At the r2SCAN+rVV10 level, the (10-2) surface plane of (CO2)2(SO3) (P2_1) shows an E_surf of 0.11 J m⁻².